Calculations on an In dopant on a Si site in β-Si$_{3}$N$_{4}$ (P6$_{3}$/m) (defect charge -3, off-center In resembling an interstitial next to a vacancy, scattering by free carriers excluded, mean over crystal directions) with r²SCAN + T-matrix and Boltzmann transport (remark: this method missed its lab check on dopants that give free carriers; the defect's scattering is probably a little low; rough, as it's largely extrapolated to long waves; this method makes the pure crystal's conductivity far too high) yield a lattice thermal conductivity at room temperature for a defect concentration of 1 × 10²¹ cm⁻³ of 19.9 W/mK.